Simulation summary

- TiSnPt2Se8 (P-1): rVV10 DOS within ~0.4 eV of EF 0.324 states/eV per atom
- Ti2CSb (R-3m), N_C, substitution level 1/7: MS1 DOS within ~0.4 eV of EF 0.794 states/eV per atom
- FeAl3Si2 (I4cm), neutral Al vacancy (9-fold site), 24-atom cell: r2SCAN meta-GGA DOS within ~0.4 eV of EF 0.302 states/eV per atom
- WO3 (P-421m), Ru substituting for W, 1 in 8: r2SCAN meta-GGA (remark: doubtful) maximum local spin moment 0.864 μB
- KScSeTe (R3m), (11-20) surface plane, 4.1 Å thick film: HLE17 ionization potential (IP) 6.03 eV
- cesium hexafluoroiodate(V) (R-3), (11-20) surface plane, 8.1 Å thick film: HLE16 EA 5.48 eV
- Sr2Ru3O8 (C2/m), (110) surface plane, 5.4 Å thick film: r2SCAN meta-GGA ionization potential (IP) 3.64 eV
- diiron silicide (P4/mmm): BEEF-vdW DOS within ~0.2 eV of EF 0.648 states/eV per atom, spin polarisation of the electronic states near the Fermi level 34.08 %, maximum local spin moment 2.636 μB
- Hf2CuIn (I4/mmm): SOGGA DOS within ~0.2 eV of EF 0.687 states/eV per atom
- Ba3CaAu2O4Cl2 (Pm): TM average volume per atom 23.8 A^3/atom
- ordered Hg0.5Zn0.5Te (I-42d), (110) surface plane, 11.1 Å thick film: MS-B86bl calculated bandgap energy 1.04 eV
- Cu2Sn3 (R-3c), (0001) surface plane, 7.9 Å thick film: DFT-LDA electron work function 4.37 eV
- lutetium fluoride (Pm-3m), O_F, substitution level 1/24: GGA-PBEsol total spin moment ms of the cell 1 μB, maximum local spin moment 0.792 μB
- ZnVO3 (P-1), (001) surface plane, 5.0 Å thick film: HSE06 hybrid DFT average nearest-neighbor distance 1.796 angstrom, distance between the top and bottom atomic planes of the slab 3.594 angstrom, minimum nearest-neighbour distance 1.659 angstrom
- K3FeO2 (P41212): BLYP+U maximum local spin moment 2.930 μB
- Ba3LaO4 (C2/m), neutral V_O (next to 5 Ba and 1 La), 32-atom supercell, referenced to the pure elements: HSE06 hybrid DFT (remark: doubtful: it includes the strain energy of another functional's geometry) formation energy 6.31 eV